Relaxed structures from a DFT study of Sb on Si's site next to a vacancy of Si in Si (Fd-3m)

They can include metastable forms and reference structures, such as a clean host or a free molecule. Learned potentials proposed many of the starting structures, and made any amorphous part.

A periodic cell (SbSi254, charge +1), relaxed in HSE06:
255
Lattice="-10.8781 10.8781 10.8781 10.8781 -10.8781 10.8781 10.8781 10.8781 -10.8781" pbc="T T T"
Si 10.869 10.879 -10.869
Si 6.801 9.516 -6.793
Si 12.232 9.517 -6.814
Si 9.503 12.243 -6.812
Si 10.866 10.879 -5.463
Si 8.168 8.155 -5.434
Si 5.439 10.878 -5.437
Si 9.523 4.084 -4.077
Si 6.807 6.794 -4.079
Si 12.244 6.804 -4.091
Si 4.08 9.517 -4.078
Si 9.536 9.521 -4.075
Si 6.798 12.237 -4.079
Si 4.066 14.955 -4.065
Si 4.084 4.099 -4.048
Si 5.446 2.735 -2.694
Si 10.888 2.738 -2.711
Si 16.312 2.722 -2.723
Si 8.178 5.45 -2.71
Si 2.718 5.456 -2.7
Si 13.604 5.453 -2.731
Si 5.443 8.156 -2.722
Si 10.914 8.167 -2.709
Si 8.164 10.875 -2.723
Si 5.443 13.595 -2.714
Si 2.71 16.301 -2.689
Si 14.952 1.364 -1.362
Si 12.255 4.11 -1.355
Si 9.549 6.818 -1.353
Si 6.806 9.515 -1.362
Si 4.076 12.233 -1.358
Si 6.802 14.951 -1.352
Si 4.084 1.368 -1.342
Si 9.54 1.377 -1.344
Si 20.388 1.361 -1.349
Si 1.358 4.087 -1.349
Si 6.816 4.098 -1.346
Si 4.083 6.812 -1.349
Si 1.342 14.936 -1.344
Si 4.074 17.668 -1.342
Si 1.351 20.391 -1.342
Si 5.452 0.013 0.012
Si 10.891 0.005 0.007
Si 16.305 0.001 0.003
Si 2.718 2.729 0.009
Si 13.599 2.73 -0.001
Si 19.025 2.724 0.002
Si 8.204 2.766 0.009
Si 16.303 5.441 -0.026
Si 5.446 5.452 0.007
Si 10.99 5.552 0.013
Si 2.718 8.171 0.003
Si 8.173 8.165 0.003
Si 5.443 10.871 -0.003
Si 2.714 13.585 0.007
Si 5.441 16.309 0.008
Si 2.706 19.023 0.012
Si 12.437 6.995 1.327
Si 4.077 -1.358 1.359
Si 9.528 -1.357 1.36
Si 14.955 -1.361 1.366
Si 1.349 1.37 1.359
Si 6.827 1.388 1.358
Si 12.247 1.369 1.365
Si 17.666 1.362 1.359
Si 4.083 4.089 1.361
Si 14.962 4.089 1.357
Si 9.588 4.15 1.357
Si 1.357 6.809 1.359
Si 6.81 6.808 1.364
Si 4.08 9.52 1.366
Si 9.537 9.523 1.362
Si 1.35 12.229 1.365
Si 6.804 12.227 1.356
Si 4.076 14.947 1.36
Si 1.331 17.648 1.358
Si 16.317 -2.724 2.725
Si 2.713 0.006 2.714
Si 8.169 0.008 2.713
Si 13.598 0.002 2.724
Si 19.025 -0.001 2.715
Si -0.016 2.735 2.719
Si 5.446 2.728 2.714
Si 10.888 2.736 2.718
Si 16.309 2.722 2.719
Si 8.172 5.447 2.719
Si 2.72 5.45 2.715
Si 13.603 5.467 2.697
Si -0.003 8.166 2.719
Si 5.443 8.158 2.725
Si 10.913 8.166 2.712
Si 2.717 10.877 2.724
Si 8.165 10.872 2.721
Si -0.017 13.587 2.718
Si 5.44 13.584 2.712
Si 2.711 16.307 2.713
Si -0.009 19.029 2.714
Si 14.959 -4.085 4.084
Si 6.804 -1.357 4.063
Si 12.239 -1.361 4.081
Si 4.08 1.365 4.064
Si 9.524 1.369 4.075
Si 14.955 1.362 4.085
Si 1.354 4.094 4.067
Si 6.806 4.082 4.075
Si 12.242 4.102 4.072
Si 17.663 4.084 4.081
Si -1.365 6.813 4.081
Si 4.081 6.796 4.085
Si 9.538 6.8 4.069
Si 14.905 6.794 4.125
Si 1.357 9.52 4.085
Si 6.804 9.516 4.084
Si -4.075 9.57 4.125
Si -1.383 12.234 4.072
Si 4.079 12.236 4.081
Si 9.514 12.233 4.089
Si 6.802 14.942 4.064
Si 1.35 14.951 4.075
Si -1.364 17.669 4.075
Si 4.075 17.671 4.063
Si 12.163 9.485 4.191
Si 10.878 -5.436 5.442
Si 2.718 -2.72 5.418
Si 8.174 -2.72 5.409
Si 13.599 -2.721 5.441
Si 5.439 0.001 5.418
Si 10.876 0.003 5.436
Si -2.724 2.722 5.439
Si 2.718 2.731 5.416
Si 8.158 2.719 5.436
Si 13.593 2.729 5.436
Si -0.003 5.443 5.439
Si 5.442 5.429 5.444
Si 10.878 5.44 5.446
Si 2.72 8.159 5.441
Si 8.17 8.155 5.438
Si -0.011 10.882 5.436
Si 5.44 10.876 5.441
Si -2.721 13.598 5.446
Si 2.716 13.599 5.436
Si 8.155 13.597 5.442
Si -5.436 16.305 5.438
Si 0 16.318 5.436
Si 5.439 16.301 5.409
Si -5.427 5.437 5.467
Si -2.718 8.146 5.467
Si 13.573 8.153 5.51
Si -5.434 10.902 5.51
Si 10.846 10.899 5.497
Si 6.824 -4.105 6.737
Si 12.238 -4.077 6.802
Si 4.082 -1.363 6.769
Si 9.513 -1.363 6.791
Si 1.34 1.379 6.751
Si 6.793 1.353 6.787
Si 12.229 1.364 6.799
Si -1.365 4.084 6.796
Si 4.076 4.061 6.803
Si 9.513 4.074 6.801
Si -4.084 6.803 6.826
Si 1.36 6.799 6.799
Si 6.803 6.79 6.799
Si 12.221 6.776 6.843
Si -6.803 9.522 6.837
Si -1.358 9.531 6.813
Si 4.08 9.517 6.8
Si 9.498 9.513 6.83
Si 1.355 12.246 6.799
Si 6.796 12.237 6.802
Si -4.057 12.254 6.843
Si 4.082 14.963 6.791
Si 8.159 -5.44 8.145
Si 5.472 -2.754 8.072
Si 2.698 0.021 8.088
Si 8.144 -0.007 8.147
Si 0 2.719 8.147
Si 10.869 -8.15 8.179
Si 10.875 -2.715 8.155
Si 13.595 0.002 8.154
Si 5.43 2.683 8.169
Si 10.859 2.709 8.167
Si -2.715 5.434 8.172
Si 2.722 5.433 8.155
Si 8.147 5.419 8.168
Si -5.442 8.16 8.188
Si 0.003 8.154 8.164
Si 5.441 8.154 8.156
Si 10.863 8.151 8.184
Si -8.163 10.882 8.19
Si -2.704 10.887 8.189
Si 2.716 10.88 8.154
Si 8.141 10.879 8.178
Si 6.8 -6.797 9.509
Si 4.116 -4.05 9.47
Si 9.516 -4.081 9.509
Si 6.769 -1.397 9.47
Si 12.233 -1.355 9.516
Si 1.425 -1.331 9.509
Si 4.05 1.294 9.51
Si 9.487 1.342 9.523
Si -1.352 1.356 9.51
Si 6.779 4.048 9.525
Si 1.363 4.071 9.51
Si -1.353 6.795 9.526
Si 4.082 6.791 9.516
Si 9.499 6.781 9.532
Si -4.071 9.523 9.536
Si 1.364 9.521 9.52
Si 6.785 9.514 9.529
Si 3.061 -2.446 10.825
Si 5.165 -0.342 10.825
Si 10.873 -5.428 10.881
Si 8.156 -2.706 10.852
Si 0.019 -0.009 10.865
Si 10.868 -0.002 10.877
Si 8.045 2.607 10.891
Si -2.709 2.708 10.88
Si 2.728 2.7 10.865
Si 0.01 5.428 10.88
Si 5.432 5.424 10.881
Si 10.831 5.393 10.887
Si -2.712 8.156 10.887
Si 2.726 8.154 10.875
Si 8.145 8.151 10.885
Si 9.499 -6.78 12.231
Si 6.773 -4.054 12.193
Si 9.508 -1.365 12.235
Si 6.602 1.16 12.205
Si 1.354 1.365 12.217
Si 9.447 4.009 12.236
Si -1.345 4.064 12.239
Si 4.074 4.06 12.24
Si -4.073 6.792 12.239
Si 1.37 6.793 12.234
Si 6.789 6.787 12.242
Si 9.508 9.514 12.239
Sb 2.965 -0.246 13.516
Si 8.137 -5.418 13.615
Si 8.13 -0.006 13.575
Si 0.015 2.704 13.62
Si 5.431 2.684 13.59
Si -2.709 5.428 13.595
Si 2.725 5.432 13.599
Si 8.15 5.425 13.597
Si -5.437 8.156 13.591
Si 0.013 8.157 13.59
Si 5.544 -2.825 13.768
Si 6.797 4.059 14.947
Si -1.345 6.795 14.942
Si 1.364 4.083 14.967
Si 4.113 1.434 15.069
Si 2.698 2.751 16.375
Si 1.353 1.366 17.715
Si -1.357 4.076 17.676

A periodic cell (SbSi254, net moment 1 μB), relaxed in r2SCAN:
255
Lattice="-10.8885 10.8885 10.8885 10.8885 -10.8885 10.8885 10.8885 10.8885 -10.8885" pbc="T T T"
Si 10.886 8.165 -8.167
Si 9.526 6.804 -6.805
Si 12.247 9.527 -6.807
Si 9.519 12.253 -6.811
Si 10.877 10.889 -5.453
Si 5.443 5.447 -5.438
Si 10.889 5.446 -5.442
Si 8.161 8.165 -5.447
Si 9.529 4.086 -4.079
Si 14.972 4.089 -4.078
Si 6.805 6.807 -4.08
Si 12.25 6.809 -4.08
Si 9.52 9.529 -4.088
Si 6.802 12.253 -4.086
Si 5.446 2.723 -2.719
Si 10.892 2.727 -2.717
Si 16.333 2.726 -2.721
Si 8.167 5.447 -2.719
Si 13.614 5.458 -2.713
Si 5.443 8.168 -2.721
Si 10.883 8.169 -2.727
Si 2.722 10.889 -2.724
Si 8.162 10.89 -2.726
Si 5.442 13.612 -2.723
Si 2.72 16.332 -2.72
Si 4.084 1.359 -1.36
Si 9.53 1.364 -1.358
Si 14.973 1.364 -1.359
Si 1.365 4.077 -1.363
Si 6.806 4.085 -1.359
Si 12.253 4.093 -1.356
Si 4.083 6.802 -1.363
Si 9.529 6.809 -1.359
Si 1.363 9.526 -1.363
Si 6.804 9.528 -1.362
Si 4.082 12.249 -1.362
Si 9.522 12.251 -1.364
Si 1.36 14.97 -1.359
Si 1.359 20.416 -1.36
Si 5.444 -0.001 0.001
Si 10.89 0.001 0.002
Si 16.331 0.001 0.001
Si 21.774 0 0
Si 2.724 2.719 0.001
Si 8.167 2.723 0.002
Si 13.612 2.727 0.002
Si 0.007 5.436 0
Si 5.444 5.444 0.001
Si 10.892 5.453 0.005
Si 2.722 8.165 -0.001
Si 8.164 8.168 0
Si 0.003 10.886 0.001
Si 5.443 10.888 -0.001
Si 10.882 10.889 -0.005
Si 2.722 13.61 0
Si 8.163 13.611 -0.002
Si -0.002 16.33 0.002
Si 2.72 19.054 0
Si 4.082 -1.362 1.361
Si 9.528 -1.361 1.361
Si 14.971 -1.361 1.362
Si 20.413 -1.361 1.361
Si 1.358 1.362 1.361
Si 6.805 1.361 1.362
Si 12.25 1.364 1.361
Si 17.691 1.364 1.36
Si 4.083 4.083 1.361
Si 9.528 4.086 1.362
Si 14.971 4.091 1.361
Si 1.362 6.805 1.361
Si 6.804 6.806 1.362
Si 12.259 6.824 1.363
Si -1.36 9.528 1.361
Si 4.083 9.526 1.361
Si 9.526 9.527 1.361
Si 1.362 12.249 1.363
Si 6.804 12.248 1.36
Si -1.364 14.967 1.363
Si 4.082 14.971 1.361
Si 1.359 17.692 1.361
Si 10.89 -2.723 2.721
Si 16.33 -2.724 2.722
Si 2.719 0 2.721
Si 8.168 0 2.722
Si 13.611 0.002 2.721
Si 19.05 0.001 2.719
Si -0.005 2.725 2.721
Si 5.443 2.721 2.722
Si 10.89 2.726 2.722
Si 16.331 2.727 2.72
Si 2.722 5.445 2.722
Si 8.164 5.443 2.723
Si 13.612 5.454 2.72
Si 0.001 8.167 2.722
Si 5.443 8.166 2.724
Si 10.882 8.164 2.725
Si -2.704 10.89 2.741
Si 2.722 10.888 2.724
Si 8.164 10.886 2.721
Si 0.003 13.611 2.725
Si 5.443 13.607 2.72
Si -2.724 16.33 2.724
Si 2.722 16.333 2.722
Si 4.083 -4.084 4.082
Si 6.807 -1.363 4.081
Si 12.251 -1.362 4.081
Si 17.69 -1.36 4.081
Si 4.081 1.36 4.082
Si 9.529 1.362 4.082
Si 14.971 1.364 4.082
Si 1.359 4.085 4.081
Si 6.803 4.082 4.084
Si 12.251 4.09 4.081
Si -1.364 6.809 4.082
Si 4.082 6.804 4.085
Si 9.523 6.804 4.085
Si -4.081 9.533 4.088
Si 1.362 9.527 4.086
Si 6.804 9.527 4.085
Si 12.244 9.516 4.088
Si 9.53 12.243 4.081
Si -1.347 12.252 4.097
Si 4.083 12.251 4.086
Si -4.083 14.976 4.093
Si 1.362 14.974 4.085
Si 6.806 14.965 4.079
Si 2.721 -2.722 5.443
Si 8.168 -2.725 5.441
Si 13.611 -2.723 5.443
Si 5.443 -0.002 5.441
Si 10.891 0 5.441
Si 16.33 0.001 5.442
Si -2.727 2.727 5.44
Si 2.719 2.722 5.441
Si 8.167 2.722 5.443
Si 13.61 2.726 5.443
Si -0.003 5.446 5.443
Si 5.442 5.441 5.446
Si 10.888 5.445 5.445
Si -2.718 8.169 5.449
Si 2.722 8.165 5.446
Si 8.163 8.164 5.447
Si 5.444 10.889 5.446
Si 10.883 10.883 5.449
Si -2.72 13.611 5.449
Si 2.722 13.614 5.448
Si 5.444 16.325 5.437
Si 13.608 8.164 5.45
Si -5.439 10.889 5.45
Si 0.009 10.888 5.455
Si 6.807 -4.096 6.792
Si 12.251 -4.087 6.802
Si 4.083 -1.361 6.804
Si 9.531 -1.364 6.801
Si 14.971 -1.361 6.804
Si 1.347 1.363 6.791
Si 6.805 1.358 6.8
Si 12.25 1.362 6.803
Si -1.365 4.086 6.803
Si 4.08 4.078 6.807
Si 9.527 4.083 6.805
Si 14.97 4.086 6.804
Si -4.086 6.809 6.803
Si 1.36 6.804 6.806
Si 6.803 6.803 6.807
Si 12.247 6.804 6.809
Si -6.806 9.527 6.806
Si -1.356 9.529 6.812
Si 4.083 9.527 6.807
Si 9.521 9.524 6.811
Si -4.081 12.251 6.81
Si 1.366 12.253 6.813
Si 6.805 12.25 6.806
Si 5.447 -2.737 8.15
Si 2.703 0.002 8.148
Si 8.168 -5.447 8.164
Si 13.611 -5.45 8.163
Si 10.891 -2.725 8.164
Si 8.174 0.006 8.159
Si -0.005 2.723 8.164
Si 5.448 2.716 8.167
Si 10.889 2.722 8.166
Si -2.726 5.447 8.165
Si 2.72 5.442 8.168
Si 8.165 5.441 8.167
Si -5.445 8.168 8.168
Si 0.003 8.165 8.171
Si 5.443 8.165 8.168
Si 10.885 8.164 8.169
Si -8.166 10.886 8.168
Si -2.719 10.89 8.17
Si 2.725 10.889 8.171
Si 8.162 10.888 8.17
Si 9.526 -9.527 9.527
Si 6.803 -6.799 9.529
Si 4.082 -4.056 9.547
Si 9.54 -4.096 9.525
Si 1.356 -1.356 9.525
Si 6.847 -1.407 9.485
Si 4.041 1.381 9.498
Si 9.532 1.358 9.528
Si -4.086 4.085 9.526
Si 1.35 4.088 9.527
Si 6.803 4.081 9.529
Si -6.806 6.806 9.528
Si -1.365 6.807 9.528
Si 4.081 6.803 9.529
Si 9.525 6.803 9.53
Si -4.083 9.528 9.529
Si 1.363 9.528 9.531
Si 6.802 9.526 9.53
Si 8.164 -8.163 10.887
Si 5.442 -5.433 10.891
Si 2.704 -2.698 10.889
Si 8.182 -2.737 10.885
Si 2.709 2.726 10.888
Si 8.166 2.716 10.884
Si -5.446 5.444 10.888
Si -0.007 5.447 10.889
Si 5.442 5.441 10.89
Si -2.723 8.168 10.89
Si 2.722 8.165 10.89
Si 8.164 8.165 10.89
Sb 5.182 -0.295 11.151
Si 9.522 -6.8 12.249
Si 1.378 1.331 12.245
Si -1.358 4.075 12.248
Si 4.083 4.076 12.249
Si -4.082 6.802 12.249
Si 1.361 6.803 12.25
Si 6.785 -4.056 12.25
Si 6.835 1.381 12.291
Si 6.804 6.803 12.251
Si 8.156 -5.43 13.607
Si 5.443 -2.697 13.628
Si 2.711 -0.036 13.621
Si 0.009 2.706 13.606
Si 5.445 2.726 13.623
Si -2.719 5.439 13.61
Si 2.723 5.44 13.609
Si -5.443 8.165 13.61
Si 6.8 -6.796 14.968
Si 4.081 -4.064 14.962
Si 4.087 1.331 14.954
Si 1.365 4.072 14.967
Si -1.358 6.801 14.969
Si 4.083 6.803 14.971
Si 5.439 -5.436 16.329
Si -2.72 2.718 16.33
Si 2.726 2.706 16.323
Si 0.003 5.437 16.329
Si 1.363 1.355 17.69
Si -1.359 4.079 17.692
Si 4.084 4.075 17.69
Si 0.002 2.718 19.052

A periodic cell (SbSi254, net moment 3 μB), relaxed in r2SCAN:
255
Lattice="-10.8885 10.8885 10.8885 10.8885 -10.8885 10.8885 10.8885 10.8885 -10.8885" pbc="T T T"
Si 9.526 9.527 -9.528
Si 10.888 8.166 -8.167
Si 9.528 6.807 -6.805
Si 14.971 6.804 -6.806
Si 9.521 12.25 -6.81
Si 10.878 10.887 -5.452
Si 10.889 5.445 -5.443
Si 5.442 5.453 -5.434
Si 8.162 8.166 -5.446
Si 13.609 8.165 -5.444
Si 8.162 13.612 -5.446
Si 4.083 4.087 -4.079
Si 9.529 4.085 -4.079
Si 6.806 6.81 -4.077
Si 12.25 6.806 -4.08
Si 4.082 9.528 -4.082
Si 9.522 9.528 -4.087
Si 6.803 12.25 -4.084
Si 5.445 2.723 -2.721
Si 10.89 2.724 -2.718
Si 2.721 5.446 -2.719
Si 8.168 5.447 -2.718
Si 13.611 5.44 -2.725
Si 5.443 8.17 -2.718
Si 10.884 8.167 -2.725
Si 2.72 10.89 -2.722
Si 8.164 10.89 -2.723
Si 5.442 13.613 -2.725
Si 9.527 1.362 -1.359
Si 14.972 1.361 -1.359
Si 1.365 4.077 -1.362
Si 6.806 4.084 -1.36
Si 12.251 4.086 -1.358
Si 4.083 6.807 -1.358
Si 9.53 6.807 -1.357
Si 1.36 9.527 -1.36
Si 6.805 9.529 -1.359
Si 4.082 12.25 -1.362
Si 4.081 17.693 -1.362
Si 5.443 0 0.001
Si 10.888 0.001 0.002
Si 16.332 -0.001 0
Si 2.725 2.719 0.001
Si 8.168 2.725 0.001
Si 13.611 2.722 0.002
Si 0.007 5.434 0.001
Si 5.444 5.444 0.002
Si 10.9 5.455 0.004
Si 2.721 8.167 0.002
Si 8.167 8.167 0.002
Si -0.001 10.885 0.003
Si 5.443 10.888 0
Si 2.72 13.611 -0.001
Si 2.718 19.051 -0.001
Si 9.526 -1.36 1.362
Si 14.969 -1.36 1.363
Si 1.362 1.359 1.36
Si 6.805 1.362 1.362
Si 12.248 1.362 1.363
Si 17.691 1.361 1.359
Si -1.359 4.078 1.361
Si 4.083 4.083 1.362
Si 9.532 4.088 1.362
Si 14.972 4.085 1.36
Si 1.361 6.804 1.362
Si 6.806 6.804 1.363
Si 12.275 6.831 1.354
Si -1.363 9.526 1.363
Si 4.083 9.526 1.363
Si 9.53 9.528 1.36
Si 1.361 12.249 1.361
Si 6.805 12.247 1.36
Si 4.082 14.971 1.36
Si 1.355 17.688 1.361
Si 5.442 -2.722 2.722
Si 10.887 -2.721 2.723
Si 16.331 -2.722 2.722
Si 2.722 -0.001 2.722
Si 8.166 0.001 2.724
Si 13.606 0 2.726
Si 19.051 -0.001 2.719
Si 0.001 2.719 2.722
Si 5.445 2.723 2.723
Si 10.888 2.725 2.725
Si 16.33 2.722 2.721
Si -2.721 5.44 2.721
Si 2.722 5.444 2.723
Si 8.169 5.445 2.725
Si 13.616 5.454 2.717
Si -0.001 8.165 2.723
Si 5.445 8.163 2.725
Si 10.899 8.172 2.716
Si -2.706 10.889 2.746
Si 2.721 10.887 2.722
Si 8.167 10.886 2.721
Si 0.001 13.61 2.724
Si 5.443 13.607 2.719
Si -2.723 16.335 2.724
Si 2.721 16.332 2.721
Si 9.528 -4.084 4.082
Si 14.971 -4.082 4.084
Si 1.36 -1.362 4.082
Si 6.804 -1.361 4.083
Si 12.243 -1.361 4.089
Si 17.691 -1.36 4.082
Si 4.082 1.361 4.083
Si 9.525 1.362 4.087
Si 14.969 1.362 4.084
Si 1.36 4.084 4.082
Si 6.806 4.082 4.087
Si 12.253 4.09 4.079
Si -1.365 6.806 4.082
Si 4.083 6.8 4.089
Si 9.534 6.809 4.079
Si -4.083 9.528 4.083
Si 1.361 9.527 4.084
Si 6.806 9.526 4.084
Si 4.084 12.247 4.082
Si -1.348 12.253 4.098
Si -4.081 14.986 4.098
Si 1.362 14.973 4.084
Si 6.806 14.965 4.078
Si 8.165 -2.724 5.443
Si 13.609 -2.721 5.445
Si 5.441 -0.003 5.444
Si 16.33 0.001 5.444
Si 2.72 2.722 5.443
Si 13.607 2.725 5.444
Si -0.002 5.445 5.443
Si 10.89 5.445 5.443
Si -2.72 8.167 5.449
Si 2.722 8.166 5.444
Si 8.169 8.164 5.443
Si -5.443 10.89 5.443
Si 5.445 10.887 5.444
Si -2.721 13.613 5.449
Si 2.721 13.607 5.442
Si 8.168 13.606 5.442
Si 5.443 16.322 5.436
Si 10.879 -0.001 5.454
Si 8.163 2.719 5.451
Si 5.443 5.436 5.453
Si 0.007 10.887 5.454
Si 6.808 -4.098 6.791
Si 12.25 -4.084 6.804
Si 4.081 -1.363 6.807
Si 9.513 -1.365 6.819
Si 1.347 1.364 6.791
Si 6.798 1.355 6.812
Si 12.245 1.362 6.807
Si -1.366 4.085 6.803
Si 4.079 4.071 6.818
Si 9.527 4.083 6.806
Si 14.97 4.088 6.8
Si -4.088 6.807 6.802
Si 1.36 6.807 6.804
Si 6.806 6.802 6.806
Si 12.253 6.809 6.798
Si -6.805 9.528 6.803
Si -1.359 9.528 6.81
Si 4.084 9.527 6.806
Si 9.533 9.526 6.799
Si 6.806 12.248 6.804
Si -4.083 12.25 6.806
Si 1.365 12.25 6.812
Si 4.083 14.966 6.802
Si 5.444 -2.746 8.149
Si 2.699 0 8.149
Si 8.168 -5.449 8.164
Si 10.889 -2.724 8.167
Si 8.144 -0.003 8.188
Si -0.005 2.725 8.164
Si 5.441 2.702 8.187
Si 10.881 2.719 8.17
Si -2.727 5.446 8.165
Si 2.719 5.446 8.167
Si 8.163 5.438 8.169
Si 13.608 5.445 8.163
Si -5.447 8.167 8.166
Si 0.001 8.167 8.17
Si 5.445 8.166 8.166
Si 10.889 8.164 8.163
Si -8.166 10.886 8.166
Si -2.722 10.89 8.168
Si 2.725 10.888 8.17
Si 8.17 10.887 8.163
Si 5.445 13.609 8.165
Si 6.805 -6.807 9.527
Si 4.084 -4.085 9.526
Si 9.541 -4.098 9.524
Si 1.36 -1.36 9.526
Si 6.807 -1.421 9.525
Si -1.362 1.362 9.527
Si 4.023 1.366 9.524
Si 9.52 1.355 9.534
Si -4.085 4.084 9.527
Si 1.346 4.098 9.524
Si 6.798 4.078 9.534
Si 12.246 4.082 9.526
Si -1.368 6.811 9.526
Si 4.082 6.806 9.527
Si 9.526 6.802 9.526
Si -4.086 9.529 9.527
Si 1.361 9.528 9.53
Si 6.806 9.527 9.526
Si 12.248 9.525 9.526
Si -6.804 12.248 9.527
Si 8.167 -8.168 10.887
Si 5.445 -5.444 10.887
Si 2.733 -2.711 10.859
Si 8.184 -2.746 10.888
Si 0.001 0.002 10.887
Si -2.724 2.723 10.887
Si 2.698 2.741 10.888
Si 8.145 2.702 10.891
Si -5.446 5.444 10.888
Si 5.441 5.445 10.891
Si 10.879 5.435 10.889
Si -0.011 5.453 10.89
Si -2.726 8.17 10.889
Si 2.722 8.166 10.89
Si 8.166 8.165 10.887
Si -10.889 10.887 10.887
Sb 5.109 -0.334 11.224
Si 6.806 -4.084 12.249
Si 1.361 1.362 12.248
Si -1.366 4.086 12.249
Si -4.086 6.806 12.249
Si 6.805 6.806 12.25
Si -6.808 9.525 12.249
Si 6.808 1.365 12.309
Si 4.081 4.083 12.251
Si 9.514 4.07 12.253
Si 1.359 6.807 12.25
Si 5.471 -2.709 13.597
Si 2.737 0.028 13.596
Si -0.004 2.724 13.609
Si 5.444 2.741 13.634
Si -2.726 5.446 13.611
Si 2.72 5.445 13.612
Si 4.089 -4.057 14.945
Si 1.389 -1.354 14.943
Si 6.801 -6.803 14.969
Si -1.358 1.357 14.969
Si 4.084 1.362 14.971
Si 1.361 4.08 14.971
Si 5.44 -5.433 16.321
Si 2.727 -2.717 16.322
Si 0.013 -0.005 16.32
Si 2.723 2.724 16.336
Si 0 5.443 16.332
Si 1.363 1.357 17.69
Si -1.359 4.078 17.692
Si 0.002 2.718 19.053
Si -1.361 1.359 20.414
